Simulation summary

Ge₄S₇O (Cm, #8) | rVV10 (remark: doubtful: the cell and its end members may not have kept one structure) | mixing enthalpy with respect to P63mc GeS₂ and P63mc GeO₂ 65.35 meV/atom